Computed values

wurtzite-type GaN with beryllium substituted on 16.7% and germanium on 16.7% of the cation sites, 0 GPa, Ga32Be8Ge8N48 quasirandom supercell, single configuration / HSE06 (remark: not checked against measurements) / ε11^S (static, ⊥ c) 9.73 / clamped static relative permittivity along the c axis 10.71